DFT results

Task: estimate the SOGGA result for the (010) facet of monoclinic ordered Rb₀.₅K₀.₅N₂ in C2/m (8.9 Å thick film).
Answer: near-Fermi-level density of states (DOS, window half-width ≈ 0.2 eV) 0.740 states/eV per atom

Q: What does r2SCAN+SOC give for the (110) facet of tetragonal Ta₄Mo₅ in I4/mmm (6.8 Å thick film)?
A: The near-Fermi-level density of states (DOS, window half-width ≈ 0.2 eV) is 1.017 states/eV per atom.